- hcp nickel, (10-10) facet, 6.4 Å slab: PET-OMat-S (machine-learned potential) surface energy 2.06 J/m2 [lab value: Ni (Fm-3m): mean surface energy 2.385 J/m² (high temperature, printed temperature unit doubtful)]
- AuCuSn8 (space group C222), (010) facet, 17.4 Å slab: MACE-MPA-0 (machine-learned potential) surface energy 0.32 J/m2
- ordered Hf0.5Zr0.5O2 (space group P2_1), (100) facet, 10.2 Å slab: MACE-MPA-0 (machine-learned potential) surface energy 1.39 J/m2
- ordered In0.5Al0.5As (space group P-3m1), (10-10) facet, 6.7 Å slab: SevenNet-l3i5 (machine-learned potential) surface energy 0.41 J/m2